Calculated properties

hexagonal ThSrN2 in P63/mmc by DFT (r2SCAN) => splitting of the top two valence bands 0.30 eV
Y3As2Te in P-3m1 by r2SCAN+rVV10 => DOS at the Fermi level (SOC included) 0.23 per eV per atom
orthorhombic Ni5SrGe2 in Immm by DFT (r2SCAN) => imaginary dielectric function ε_2 (interband only) at 0.5 eV 78, imaginary dielectric function ε_2 (interband only) at 0.75 eV 54, imaginary dielectric function ε_2 (interband only) at 1 eV 39, imaginary dielectric function ε_2 (interband only) at 1.25 eV 34, imaginary dielectric function ε_2 (interband only) at 1.5 eV 27, imaginary dielectric function ε_2 (interband only) at 2 eV 15
monoclinic Ga3AgLa3 in C2/m by DFT (r2SCAN) => density of states at the Fermi level 0.52 per eV per atom